Simulation summary

Within HISS, Ba5SrZn6Ga2 in P1 (far pair) (remark: doubtful: it includes the strain energy of another functional's geometry) is found to have a binding energy E$_{b}$ of the defect pair (negative for attraction) of 0.050 eV.
Ti$_{3}$Sn$_{6}$S$_{6}$P$_{2}$Se$_{10}$ in Cm (middle pair) was studied in r²SCAN+D3(BJ) (remark: doubtful: it includes the strain energy of another functional's geometry), where its binding energy E$_{b}$ of the defect pair (negative for attraction) equals -0.173 eV.
Within r2SCAN meta-GGA, Mg$_{2}$Zn$_{4}$S$_{5}$N in Cm (close pair) is found to have a binding energy E$_{b}$ of the defect pair (negative for attraction) of -0.011 eV.
Within AM05, Sn$_{2}$Si$_{6}$C$_{2}$Ge$_{5}$P in Cm (middle pair) (remark: doubtful: it includes the strain energy of another functional's geometry) is found to have a binding energy E$_{b}$ of the defect pair (negative for attraction) of 0.000 eV.
Within r2SCAN meta-GGA, K$_{5}$SrNa$_{2}$Ag$_{4}$As$_{4}$ in P1 (middle pair) (remark: doubtful: the reference from which the result counts may be unsound) is found to have a binding energy E$_{b}$ of the defect pair (negative for attraction) of -0.051 eV.
Sr$_{4}$Zn$_{3}$SF$_{13}$ in P$\bar{6}$2m (middle pair) was studied in vdW-DF-cx (remark: doubtful: it includes the strain energy of another functional's geometry), where its binding energy E$_{b}$ of the defect pair (negative for attraction) equals 0.441 eV.
Li$_{10}$Ga$_{2}$SeS$_{7}$ in Pm (far pair) was studied in OFR2 (remark: doubtful: it includes the strain energy of another functional's geometry), where its binding energy E$_{b}$ of the defect pair (negative for attraction) equals -0.009 eV.
Na6Ca3Ge3Se2Br16 in P1 (far pair) was studied in r²SCAN+D3(BJ)-ATM, where its binding energy E$_{b}$ of the defect pair (negative for attraction) equals -0.045 eV.
Within vdW-DF3-opt2, Ir$_{2}$W$_{2}$PO$_{9}$ in Pm (middle pair) (remark: doubtful: it includes the strain energy of another functional's geometry) is found to have a binding energy E$_{b}$ of the defect pair (negative for attraction) of -0.685 eV.
Within GFN1-xTB (tight binding), Si$_{27}$PC$_{4}$ in P1 (close pair) (remark: doubtful: it includes the strain energy of another functional's geometry) is found to have a binding energy E$_{b}$ of the defect pair (negative for attraction) of 1.181 eV.
Within TM, the Au-Mg-In compound Au$_{4}$MgIn$_{7}$ in Immm (close pair) (remark: doubtful: it includes the strain energy of another functional's geometry) is found to have a binding energy E$_{b}$ of the defect pair (negative for attraction) of 0.113 eV.
Zr6N7Br in R3 (middle pair) was studied in HSE06 hybrid DFT (remark: doubtful: it includes the strain energy of another functional's geometry), where its binding energy E$_{b}$ of the defect pair (negative for attraction) equals -4.310 eV.
Rb$_{2}$Sr$_{4}$Bi$_{2}$O$_{9}$F in P1 (close pair) was studied in SevenNet-0 (machine-learned potential) (remark: doubtful: the cells may differ in a second way, such as a distortion that only some of them made, so their differences needn't come from the stated change), where its binding energy E$_{b}$ of the defect pair (negative for attraction) equals -0.793 eV.
Te$_{3}$Se$_{8}$IO$_{3}$ in P1 (middle pair) was studied in GGA-PBEsol (remark: doubtful: the reference from which the result counts may be unsound), where its binding energy E$_{b}$ of the defect pair (negative for attraction) equals -0.822 eV.
the Mo-Sc-Co compound Mo$_{3}$ScCo$_{8}$ in P$\bar{1}$ (middle pair) was studied in MACE-MPA-0 (machine-learned potential), where its binding energy E$_{b}$ of the defect pair (negative for attraction) equals -0.508 eV.
Within HSE06 hybrid DFT, Nb$_{5}$PdSe$_{8}$ (niobium palladium selenide) in Pm (middle pair) (remark: doubtful: it includes the strain energy of another functional's geometry) is found to have a binding energy E$_{b}$ of the defect pair (negative for attraction) of 0.334 eV.
Al$_{7}$GeC$_{4}$O$_{4}$ in Cm (close pair) was studied in HSE06 hybrid DFT (remark: doubtful: it includes the strain energy of another functional's geometry), where its binding energy E$_{b}$ of the defect pair (negative for attraction) equals -0.994 eV.
Within BEEF-vdW, GaAl$_{5}$GeBN$_{8}$ in P1 (close pair) (remark: doubtful: it includes the strain energy of another functional's geometry) is found to have a binding energy E$_{b}$ of the defect pair (negative for attraction) of -0.810 eV.
the V-Au-Cu compound VAu$_{7}$Cu$_{8}$ in Fmmm (close pair) was studied in HISS (remark: doubtful: it includes the strain energy of another functional's geometry), where its binding energy E$_{b}$ of the defect pair (negative for attraction) equals 2.970 eV.
Ta$_{5}$CdSe$_{12}$ (tantalum cadmium selenide) in Cm (middle pair) was studied in OFR2 (remark: doubtful: it includes the strain energy of another functional's geometry), where its binding energy E$_{b}$ of the defect pair (negative for attraction) equals -0.244 eV.
Within SG4, Ba$_{2}$ZnSi$_{2}$SO$_{6}$ in P1 (middle pair) (remark: doubtful: it includes the strain energy of another functional's geometry) is found to have a binding energy E$_{b}$ of the defect pair (negative for attraction) of -0.052 eV.
Within GGA-PBEsol, YSc$_{6}$InSiN$_{7}$ in P1 (close pair) (remark: doubtful: the reference from which the result counts may be unsound) is found to have a binding energy E$_{b}$ of the defect pair (negative for attraction) of -3.947 eV.
the Y-Ag-Pd-Cu compound Y$_{9}$AgPd$_{5}$Cu$_{3}$ in Cm (far pair) was studied in GGA-PBEsol (remark: doubtful: the reference from which the result counts may be unsound), where its binding energy E$_{b}$ of the defect pair (negative for attraction) equals 0.030 eV.
In6ReSe7 in P1 (far configuration) was studied in rVV10 (remark: doubtful: the cell, or its vacuum, may be too small for this result), where its binding energy E$_{b}$ of the defect pair (negative for attraction) equals -0.185 eV.